With DFT (PBEsol), we obtain for IrCoSi4 (#166) a V/N of 13.9 A^3/atom.